| Crystal | System | Method | Remark | Initial-state In 1s core-level binding energy shift relative to the In average in the defect-free film [eV] | In 1s binding energy shift in the initial-state approximation, relative to the same atom without the defect [eV] |
|---|---|---|---|---|---|
| amorphous form of InGaZnO4 | In atom (bonded to 5 O; to 4 O without the defect; 3.61 Å from the defect) at an O vacancy (charge 0; the missing O was bonded to 1 In, 1 Ga and 2 Zn; nearest metals Ga at 1.8 Å, In at 2.3 Å, Zn at 2.5 Å, Zn at 2.5 Å and Zn at 3.2 Å) | r2SCAN | not checked against measurements; a learned potential made the glass; with the core hole its sign may differ | 0.48 | -0.02 |